DFT results

AlMe2Cl adsorbed on amorphous SiO2 with 4.1 OH per nm², molecular adsorbate, areal density 0.69 nm⁻²
functional: HSE06-D3//r2SCAN+rVV10
remark: the same calculation in r2SCAN+rVV10 missed its lab check; one small patch, and a learned potential made the glass; counts from the monomer, though the vapour can be largely dimers; the surface is metastable, as it has a lower form
adsorption energy, defined as E(adsorbate/surface) − E(surface) − E(free adsorbate): -1.54 eV

MeOH adsorbed on bare Si(100), with buckled dimers (p(2×2)), molecular adsorbate, areal density 0.85 nm⁻²
functional: rev-vdW-DF2//r2SCAN+rVV10
remark: the same calculation in r2SCAN+rVV10 missed its lab check
adsorption energy, defined as E(adsorbate/surface) − E(surface) − E(free adsorbate): -1.04 eV

NH3 on an a-Al2O3 slab with a surface density of 7.2 F per nm², molecular adsorbate, areal density 0.90 nm⁻²
functional: HSE06-D3//r2SCAN+rVV10
remark: not checked against measurements; one small patch, and a learned potential made the glass; the surface is metastable, as it has a lower form; a bond of the surface opens
adsorption energy, defined as E(adsorbate/surface) − E(surface) − E(free adsorbate): -1.72 eV